formula	space group	theory	modulus of elasticity in shear [GPa]	tensile modulus [GPa]	Poisson ratio (ν)	ρ_calc [g/cm^3]	B [GPa]	universal anisotropy factor A_U	measured
Ag1 Al5 Ti4	P4/mmm	DFT (r2SCAN)	67.1	170	0.26	4.48	119	1.0	-
Au1 Pt3 Y4	Pmm2	DFT (r2SCAN)	32.2	87.6	0.36	10.5	103	0.49	-
Ga2 Pt7 Sn1	I4/mmm	DFT (r2SCAN)	58.5	160	0.37	16.5	201	0.23	-
CaSiO3-walstromite	-	DFT (r2SCAN)	43.0	110	0.28	3.08	79.8	1.1	density 2.92 g/cm³ (wollastonite (triclinic), 293 K); CaSiO3 (cubic perovskite, Pm-3m): bulk modulus 232 GPa (extrapolated to zero pressure, with K' = 4.8, multiple-anvil P-V-T)